Computed values

With r2SCAN+rVV10, we obtain for CsRbNaI3 in P21/m a V/N of 46.1 Å^3/atom.